MnCs3Cl5 (space group I4/mcm)
functional: mTASK
magnetic moment: 0.6 μB per atom